DFT results

LaPdHg (P31m)
functional: r2SCAN meta-GGA
density of states within about 0.4 eV of the Fermi level: 0.670 states/eV per atom

ordered In0.5Al0.5Se (I4/mcm, No. 140)
functional: MACE-MPA-0 (machine-learned potential)
bulk modulus: 24 GPa

In4Y3 (R-3, No. 148)
functional: DFT-LDA
density of states within about 0.4 eV of the Fermi level: 0.668 states/eV per atom

In5PAs2Sb2 (Imm2), (100) surface, 4.4 Å film
functional: DFT-LDA
ionization energy: 5.18 eV